Computed values

Compound	Space group	Case	lab value	Theory	Result
Ag2Be2SnS5	P2/m	-	-	r2SCAN+rVV10	mass density 4.71 g/cm³; formation energy with respect to competing phases 143 meV atom⁻¹; cohesive energy per atom 3.85 eV atom⁻¹
MgMn2MoO6	R-3	-	-	r2SCAN+U	mass density 4.91 g/cm³; formation energy with respect to competing phases 43 meV atom⁻¹
Bi2UO6	P-3m1	-	-	r2SCAN+U	mass density 9.98 g/cm³; formation energy with respect to competing phases 23 meV atom⁻¹
Sr2Nb2O5	Cmcm	-	-	r2SCAN	mass density 5.77 g/cm³; formation energy with respect to competing phases 38 meV atom⁻¹; cohesive energy per atom 6.28 eV atom⁻¹; DOS at EF 0.25 per eV per atom
bcc Sn	Im-3m	nonmagnetic calculation	Sn (I41/amd): cohesive energy = 3.12 eV per atom (heats of formation); Sn (white tin, I41/amd): density = 7.3 g/cm³ (293 K)	r2SCAN+rVV10	mass density 7.48 g/cm³; cohesive energy per atom 3.28 eV atom⁻¹; DOS at EF 0.543 per eV per atom
PtGaTaTe5	C2/m	-	-	r2SCAN+rVV10	mass density 7.73 g/cm³; formation energy with respect to competing phases 26 meV atom⁻¹; cohesive energy per atom 4.15 eV atom⁻¹
CdCN2	R-3m	-	-	r2SCAN	mass density 4.79 g/cm³; formation energy with respect to competing phases -13 meV atom⁻¹; cohesive energy per atom 4.59 eV atom⁻¹
Cu5FeSc4Ga2O13	P-6m2	-	-	r2SCAN+U	mass density 4.97 g/cm³; formation energy with respect to competing phases 47 meV atom⁻¹